Calculated properties

Within DFT-r2SCAN, the 119Sn nuclear gamma resonance (NGR) spectrum of Sn2Pd9Nb (space group P4/mmm) is found to have a Sn isomer shift δ (vs. CaSnO3 or SnO2) of 1.65 mm/s and a QS(Sn) of -0.02 mm/s. Within DFT-r2SCAN, the 119Sn nuclear gamma resonance (NGR) spectrum of SnBeN2 (space group Pna2_1) is found to have a Sn isomer shift δ (vs. CaSnO3 or SnO2) of 1.02 mm/s, a QS(Sn) of 0.41 mm/s, an electric field gradient (EFG) V_zz at tin nuclei of -4.80 ×10²¹ V/m² and a Sn-site field-gradient asymmetry parameter of 0.47. Within DFT-r2SCAN, the 119Sn nuclear gamma resonance (NGR) spectrum of SnNi2Ti2 (space group Cmmm) is found to have a Sn isomer shift δ (vs. CaSnO3 or SnO2) of 1.69 mm/s, a QS(Sn) of 1.53 mm/s, an electric field gradient (EFG) V_zz at tin nuclei of -17.3 ×10²¹ V/m² and a Sn-site field-gradient asymmetry parameter of 0.63. The 119Sn nuclear gamma resonance (NGR) spectrum of Sn3Y10Sb3 (space group P-62m) was studied in DFT-r2SCAN, where its Sn isomer shift δ (vs. CaSnO3 or SnO2) equals 1.78 mm/s, its QS(Sn) equals -0.82 mm/s, its electric field gradient (EFG) V_zz at tin nuclei equals 9.87 ×10²¹ V/m² and its Sn-site field-gradient asymmetry parameter equals 0.09. Within DFT-r2SCAN, the 119Sn nuclear gamma resonance (NGR) spectrum of SnZrSb (space group P4/nmm) is found to have a Sn isomer shift δ (vs. CaSnO3 or SnO2) of 1.87 mm/s, a QS(Sn) of 1.63 mm/s, an electric field gradient (EFG) V_zz at tin nuclei of -19.7 ×10²¹ V/m² and a Sn-site field-gradient asymmetry parameter of 0.00. Within DFT-r2SCAN, the 119Sn nuclear gamma resonance (NGR) spectrum of Sn6Ti10B (space group P-31m) is found to have a Sn isomer shift δ (vs. CaSnO3 or SnO2) of 1.71 mm/s, a QS(Sn) of 1.26 mm/s, an electric field gradient (EFG) V_zz at tin nuclei of -13.4 ×10²¹ V/m² and a Sn-site field-gradient asymmetry parameter of 0.93. The 119Sn nuclear gamma resonance (NGR) spectrum of SnGa2Se4 (space group Cccm) was studied in r2SCAN+rVV10, where its Sn isomer shift δ (vs. CaSnO3 or SnO2) equals 3.98 mm/s, its QS(Sn) equals -0.30 mm/s, its electric field gradient (EFG) V_zz at tin nuclei equals 3.19 ×10²¹ V/m² and its Sn-site field-gradient asymmetry parameter equals 0.90. The 119Sn nuclear gamma resonance (NGR) spectrum of copper nickel tin sulfide (space group P1) was studied in DFT-r2SCAN, where its Sn isomer shift δ (vs. CaSnO3 or SnO2) equals 1.69 mm/s, its QS(Sn) equals -0.10 mm/s, its electric field gradient (EFG) V_zz at tin nuclei equals 1.01 ×10²¹ V/m² and its Sn-site field-gradient asymmetry parameter equals 0.94. Within DFT-r2SCAN, the 119Sn nuclear gamma resonance (NGR) spectrum of SnZn2SrGe (space group I4mm) is found to have a Sn isomer shift δ (vs. CaSnO3 or SnO2) of 1.80 mm/s, a QS(Sn) of -0.92 mm/s, an electric field gradient (EFG) V_zz at tin nuclei of 11.1 ×10²¹ V/m² and a Sn-site field-gradient asymmetry parameter of 0.00. Within DFT-r2SCAN, the 119Sn nuclear gamma resonance (NGR) spectrum of Sn2Pd5La (space group Immm) is found to have a Sn isomer shift δ (vs. CaSnO3 or SnO2) of 1.75 mm/s, a QS(Sn) of -1.20 mm/s, an electric field gradient (EFG) V_zz at tin nuclei of 13.5 ×10²¹ V/m² and a Sn-site field-gradient asymmetry parameter of 0.65. The 119Sn nuclear gamma resonance (NGR) spectrum of SnCaN2 (space group Pna2_1) was studied in DFT-r2SCAN, where its Sn isomer shift δ (vs. CaSnO3 or SnO2) equals 0.89 mm/s, its QS(Sn) equals 0.19 mm/s, its electric field gradient (EFG) V_zz at tin nuclei equals -2.13 ×10²¹ V/m² and its Sn-site field-gradient asymmetry parameter equals 0.80. The 119Sn Mössbauer spectrum of K3Sc3SnSe8 (space group R-3m) was studied in r2SCAN+rVV10, where its Sn isomer shift δ (vs. CaSnO3 or SnO2) equals 1.36 mm/s, its QS(Sn) equals 0.15 mm/s, its electric field gradient (EFG) V_zz at tin nuclei equals -1.78 ×10²¹ V/m² and its Sn-site field-gradient asymmetry parameter equals 0.00. Within DFT-r2SCAN, the 119Sn nuclear gamma resonance (NGR) spectrum of Sn3Pd2RhLa3 (space group P-62m) is found to have a Sn isomer shift δ (vs. CaSnO3 or SnO2) of 1.79 mm/s, a QS(Sn) of -0.88 mm/s, an electric field gradient (EFG) V_zz at tin nuclei of 9.96 ×10²¹ V/m² and a Sn-site field-gradient asymmetry parameter of 0.66. Within DFT-r2SCAN, the 119Sn nuclear gamma resonance (NGR) spectrum of SnAgTm (space group P6_3mc) is found to have a Sn isomer shift δ (vs. CaSnO3 or SnO2) of 1.66 mm/s, a QS(Sn) of -0.46 mm/s, an electric field gradient (EFG) V_zz at tin nuclei of 5.56 ×10²¹ V/m² and a Sn-site field-gradient asymmetry parameter of 0.00. Within DFT-r2SCAN, the 119Sn nuclear gamma resonance (NGR) spectrum of stannous tungstate (space group P2/c) is found to have a Sn isomer shift δ (vs. CaSnO3 or SnO2) of 3.70 mm/s, a QS(Sn) of 1.19 mm/s, an electric field gradient (EFG) V_zz at tin nuclei of -13.7 ×10²¹ V/m² and a Sn-site field-gradient asymmetry parameter of 0.57. The 119Sn nuclear gamma resonance (NGR) spectrum of SnRuMnTi (space group I-4m2) was studied in DFT-r2SCAN, where its Sn isomer shift δ (vs. CaSnO3 or SnO2) equals 1.24 mm/s, its QS(Sn) equals 0.22 mm/s, its electric field gradient (EFG) V_zz at tin nuclei equals -2.68 ×10²¹ V/m² and its Sn-site field-gradient asymmetry parameter equals 0.20. Within r2SCAN+rVV10, the 119Sn nuclear gamma resonance (NGR) spectrum of SnMg3Rb2As4 (space group Cm) is found to have a Sn isomer shift δ (vs. CaSnO3 or SnO2) of 1.73 mm/s, a QS(Sn) of 0.76 mm/s, an electric field gradient (EFG) V_zz at tin nuclei of -8.02 ×10²¹ V/m² and a Sn-site field-gradient asymmetry parameter of 0.94. The 119Sn nuclear gamma resonance (NGR) spectrum of SnCuLaSe3 (space group P2_1/m) was studied in r2SCAN+rVV10, where its Sn isomer shift δ (vs. CaSnO3 or SnO2) equals 3.86 mm/s, its QS(Sn) equals 0.70 mm/s, its electric field gradient (EFG) V_zz at tin nuclei equals -8.47 ×10²¹ V/m² and its Sn-site field-gradient asymmetry parameter equals 0.01. Within DFT-r2SCAN, the 119Sn nuclear gamma resonance (NGR) spectrum of Sn2Pt3Sb (space group Cmcm) is found to have a Sn isomer shift δ (vs. CaSnO3 or SnO2) of 1.76 mm/s, a QS(Sn) of -0.57 mm/s, an electric field gradient (EFG) V_zz at tin nuclei of 6.90 ×10²¹ V/m² and a Sn-site field-gradient asymmetry parameter of 0.13. The 119Sn nuclear gamma resonance (NGR) spectrum of SnU2Ba3S9 (space group P-3m1) was studied in r2SCAN+rVV10, where its Sn isomer shift δ (vs. CaSnO3 or SnO2) equals 2.48 mm/s, its QS(Sn) equals 0.13 mm/s, its electric field gradient (EFG) V_zz at tin nuclei equals -1.51 ×10²¹ V/m² and its Sn-site field-gradient asymmetry parameter equals 0.00. The 119Sn nuclear gamma resonance (NGR) spectrum of VSnBa2O6 (space group I4/mmm) was studied in DFT-r2SCAN, where its Sn isomer shift δ (vs. CaSnO3 or SnO2) equals 0.10 mm/s, its QS(Sn) equals -0.67 mm/s, its electric field gradient (EFG) V_zz at tin nuclei equals 8.07 ×10²¹ V/m² and its Sn-site field-gradient asymmetry parameter equals 0.00. Within DFT-r2SCAN, the 119Sn nuclear gamma resonance (NGR) spectrum of SnSbF6 (space group Fm-3m) is found to have a Sn isomer shift δ (vs. CaSnO3 or SnO2) of 2.46 mm/s and a QS(Sn) of 0.00 mm/s. The 119Sn Mössbauer spectrum of Ba2MgSnS5 (space group Cmc21) was studied in r2SCAN+rVV10, where its Sn isomer shift δ (vs. CaSnO3 or SnO2) equals 1.35 mm/s, its QS(Sn) equals 0.60 mm/s, its electric field gradient (EFG) V_zz at tin nuclei equals -6.52 ×10²¹ V/m² and its Sn-site field-gradient asymmetry parameter equals 0.81. The 119Sn nuclear gamma resonance (NGR) spectrum of SnGa12Mg6 (space group R-3) was studied in DFT-r2SCAN, where its Sn isomer shift δ (vs. CaSnO3 or SnO2) equals 2.39 mm/s, its QS(Sn) equals 0.23 mm/s, its electric field gradient (EFG) V_zz at tin nuclei equals -2.72 ×10²¹ V/m² and its Sn-site field-gradient asymmetry parameter equals 0.00. The 119Sn nuclear gamma resonance (NGR) spectrum of BiSnPdBa (space group Cmcm) was studied in r2SCAN+rVV10, where its Sn isomer shift δ (vs. CaSnO3 or SnO2) equals 1.94 mm/s, its QS(Sn) equals 0.97 mm/s, its electric field gradient (EFG) V_zz at tin nuclei equals -11.5 ×10²¹ V/m² and its Sn-site field-gradient asymmetry parameter equals 0.33. The 119Sn nuclear gamma resonance (NGR) spectrum of SnCdTlCl5 (space group C2/c) was studied in r2SCAN+rVV10, where its Sn isomer shift δ (vs. CaSnO3 or SnO2) equals 4.37 mm/s, its QS(Sn) equals 0.62 mm/s, its electric field gradient (EFG) V_zz at tin nuclei equals -7.45 ×10²¹ V/m² and its Sn-site field-gradient asymmetry parameter equals 0.08. Within DFT-r2SCAN, the 119Sn nuclear gamma resonance (NGR) spectrum of SnIn2Mg5 (space group Immm) is found to have a Sn isomer shift δ (vs. CaSnO3 or SnO2) of 2.18 mm/s, a QS(Sn) of -0.71 mm/s, an electric field gradient (EFG) V_zz at tin nuclei of 8.56 ×10²¹ V/m² and a Sn-site field-gradient asymmetry parameter of 0.09. The 119Sn nuclear gamma resonance (NGR) spectrum of SnTbGe (space group Cmcm) was studied in DFT-r2SCAN, where its Sn isomer shift δ (vs. CaSnO3 or SnO2) equals 2.08 mm/s, its QS(Sn) equals 1.51 mm/s, its electric field gradient (EFG) V_zz at tin nuclei equals -18.1 ×10²¹ V/m² and its Sn-site field-gradient asymmetry parameter equals 0.16. The 119Sn nuclear gamma resonance (NGR) spectrum of Sn2RbCsCl6 (space group C2/c) was studied in r2SCAN+rVV10, where its Sn isomer shift δ (vs. CaSnO3 or SnO2) equals 3.41 mm/s, its QS(Sn) equals 1.39 mm/s, its electric field gradient (EFG) V_zz at tin nuclei equals -16.7 ×10²¹ V/m² and its Sn-site field-gradient asymmetry parameter equals 0.09. Within DFT-r2SCAN, the 119Sn nuclear gamma resonance (NGR) spectrum of Sn2La5Si (space group Pbam) is found to have a Sn isomer shift δ (vs. CaSnO3 or SnO2) of 1.85 mm/s, a QS(Sn) of -0.39 mm/s, an electric field gradient (EFG) V_zz at tin nuclei of 4.45 ×10²¹ V/m² and a Sn-site field-gradient asymmetry parameter of 0.64. The 119Sn nuclear gamma resonance (NGR) spectrum of SnPb3Cl8 (space group C2) was studied in r2SCAN+rVV10, where its Sn isomer shift δ (vs. CaSnO3 or SnO2) equals 3.99 mm/s, its QS(Sn) equals -0.72 mm/s, its electric field gradient (EFG) V_zz at tin nuclei equals 7.55 ×10²¹ V/m² and its Sn-site field-gradient asymmetry parameter equals 0.97. Within DFT-r2SCAN, the 119Sn nuclear gamma resonance (NGR) spectrum of SnAl5CaBa4 (space group P-6m2) is found to have a Sn isomer shift δ (vs. CaSnO3 or SnO2) of 1.89 mm/s, a QS(Sn) of 0.31 mm/s, an electric field gradient (EFG) V_zz at tin nuclei of -3.77 ×10²¹ V/m² and a Sn-site field-gradient asymmetry parameter of 0.00.